{"formula": "a 5-atom Ag cluster on Si(100)-(2×1), with one H on each dimer atom", "case": "lowest form found, unreacted with the surface", "xc": "rev-vdW-DF2", "remark": "the same calculation in r2SCAN+rVV10 missed its lab check; rests on an intact structure that is metastable against reacting with the surface", "single-atom removal energy, referenced to an isolated adatom on the surface [eV]": 0.70}
{"formula": "a 5-atom Co cluster on bare β-Si3N4(0001)", "case": "lowest form found, unreacted with the surface", "xc": "r²SCAN+rVV10", "remark": "this method missed its lab check; an atom lies within the surface; the surface is metastable, as it has a lower form", "single-atom removal energy, referenced to an isolated adatom on the surface [eV]": -0.61}
{"formula": "3-atom titanium cluster supported on bare β-Mo₂N(001)", "case": "most stable configuration found, no reaction with the surface", "xc": "RPBE", "remark": "the same calculation in r2SCAN+rVV10 missed its lab check; rests on an intact structure that is metastable against reacting with the surface", "single-atom removal energy, referenced to an isolated adatom on the surface [eV]": 0.87}
{"formula": "Ta_5/ML-WS₂ (ML = monolayer)", "case": "most stable configuration found, no reaction with the surface", "xc": "GGA-PBEsol", "remark": "the same calculation in r2SCAN+rVV10 missed its lab check; rests on an intact structure that is metastable against reacting with the surface", "single-atom removal energy, referenced to an isolated adatom on the surface [eV]": 4.07}
{"formula": "Ag_3 on clean ZrN(100)", "case": "most stable configuration found, no reaction with the surface", "xc": "r²SCAN+rVV10", "remark": "this method missed its lab check; the program warned about an electronic state", "single-atom removal energy, referenced to an isolated adatom on the surface [eV]": 0.43}
{"formula": "a 6-atom Al cluster on 4H-SiC(0001), with one H on each top Si atom", "case": "lowest form found, unreacted with the surface", "xc": "rev-vdW-DF2", "remark": "the same calculation in r2SCAN+rVV10 missed its lab check; a larger cell may hold a lower, longer shape; rests on an intact structure that is metastable against reacting with the surface", "single-atom removal energy, referenced to an isolated adatom on the surface [eV]": 2.57}
{"formula": "Al_4 on bare Ge(100)-p(2×2) featuring buckled surface dimers, no passivation", "case": "most stable configuration found, no reaction with the surface", "xc": "GGA-PBEsol", "remark": "the same calculation in r2SCAN+rVV10 missed its lab check; may include a change of the surface itself", "single-atom removal energy, referenced to an isolated adatom on the surface [eV]": 0.43}
{"formula": "6-atom Ir cluster on a free-standing MoS₂ monolayer with 1/16 of the top-layer S atoms removed", "case": "most stable configuration found, no reaction with the surface", "xc": "rev-vdW-DF2", "remark": "the same calculation in r2SCAN+rVV10 missed its lab check; each separated part has a vacancy of its own; rests on an intact structure that is metastable against reacting with the surface", "single-atom removal energy, referenced to an isolated adatom on the surface [eV]": -0.33}
{"formula": "Cu_4 on clean InP(110)", "case": "most stable configuration found, no reaction with the surface", "xc": "GGA-PBEsol", "remark": "the same calculation in r2SCAN+rVV10 missed its lab check; an atom lies within the surface; may include a change of the surface itself; includes the cost of raising sunken adatoms to the surface; rests on an intact structure that is metastable against reacting with the surface", "single-atom removal energy, referenced to an isolated adatom on the surface [eV]": 0.97}
{"formula": "Rh_6 cluster on α-cristobalite SiO₂(101) with 4.9 single silanols per nm²", "case": "most stable configuration found, no reaction with the surface", "xc": "GGA-PBEsol", "remark": "the same calculation in r2SCAN+rVV10 missed its lab check; may include a change of the surface itself; rests on an intact structure that is metastable against reacting with the surface", "single-atom removal energy, referenced to an isolated adatom on the surface [eV]": 2.86, "fragmentation energy into adsorbed clusters of 3 and 3 atoms [eV]": 4.63}
{"formula": "a 3-atom Ru cluster on monolayer WSe2", "case": "lowest form found, unreacted with the surface", "xc": "r²SCAN+rVV10", "remark": "this method missed its lab check; rests on an intact structure that is metastable against reacting with the surface", "single-atom removal energy, referenced to an isolated adatom on the surface [eV]": 1.82}
{"formula": "adsorbed Sb cluster of size n = 6 on Ru(0001)", "case": "most stable configuration found, no reaction with the surface", "xc": "r²SCAN+rVV10", "remark": "this method missed its lab check; a larger cell may hold a lower, longer shape; the program warned about an electronic state", "single-atom removal energy, referenced to an isolated adatom on the surface [eV]": -0.23}
{"formula": "a 6-atom W cluster on bare TiN(100)", "case": "lowest form found, unreacted with the surface", "xc": "RPBE", "remark": "the same calculation in r2SCAN+rVV10 missed its lab check; a larger cell may hold a lower, longer shape; the program warned about an electronic state", "single-atom removal energy, referenced to an isolated adatom on the surface [eV]": 3.02}
{"formula": "6-atom molybdenum nucleus on the graphene surface", "case": "most stable configuration found, no reaction with the surface", "xc": "rev-vdW-DF2", "remark": "the same calculation in r2SCAN+rVV10 missed its lab check; the program warned about an electronic state", "single-atom removal energy, referenced to an isolated adatom on the surface [eV]": 4.59}
{"formula": "6-atom molybdenum cluster supported on fluorinated α-Al₂O₃(0001) at a bridging fluorine coverage of 15.3 nm⁻²", "case": "most stable configuration found, no reaction with the surface", "xc": "GGA-PBEsol", "remark": "the same calculation in r2SCAN+rVV10 missed its lab check; rests on an intact structure that is metastable against reacting with the surface", "single-atom removal energy, referenced to an isolated adatom on the surface [eV]": 5.54}
{"formula": "a 5-atom Ru cluster on bare WC(0001), ending in W", "case": "lowest form found, unreacted with the surface", "xc": "RPBE", "remark": "the same calculation in r2SCAN+rVV10 missed its lab check; a larger cell may hold a lower, longer shape", "single-atom removal energy, referenced to an isolated adatom on the surface [eV]": 0.60}